Calculated properties

We ran r2SCAN molecular dynamics on the recoil ejection of MoF from the surface of initially bare Mo(110), then modified (added F: 1.2 per nm²) (kick along the outward normal to the group MoF as a whole with ligands that it shared with its neighbours, which has 10 Mo-Mo and 2 F-Mo bonds to the surface and whose Mo lies 1.48 Å below the highest atom, 0.84 nm² cell at 0 K, one trajectory after a recoil of 9.008 eV) and found that its force pulling the MoF back (at 144.28 fs) is 1.20 eV/Å, its force pulling the MoF back (at 185.59 fs) is 0.63 eV/Å and its force pulling the MoF back (at 240.6 fs) is 0.22 eV/Å.